{"compound": "hexagonal TiCrAlC", "space_group": "P-6m2, No. 187", "system": "neutral missing Al atom (next to 6 Al and 6 Cr), 32-atom supercell, referenced to the pure elements", "method": "DFT-r2SCAN", "remark": "doubtful: the cells may be in different spin or electronic states, so their differences needn't come from the stated change", "formation enthalpy [eV]": 1.37}
{"compound": "tetragonal La2CoZnBi", "space_group": "P4/mmm, No. 123", "system": "neutral Zn-on-Bi antisite defect, 30-atom supercell, referenced to the pure elements", "method": "DFT-HSE06", "remark": "doubtful: it includes the strain energy of another functional's geometry", "formation enthalpy [eV]": 2.16}
{"compound": "triclinic Zn7Ga3", "space_group": "P-1, No. 2", "system": "neutral Ga-on-Zn antisite defect (site 3 of 4), supercell of 30 atoms, under zinc-rich conditions", "method": "DFT-r2SCAN", "formation enthalpy [eV]": -0.02}
{"compound": "WMoSe2Te2", "system": "neutral missing Te atom in a sheet, 36-atom supercell, referenced to the pure elements", "method": "DFT-PBEsol", "formation enthalpy [eV]": 2.36}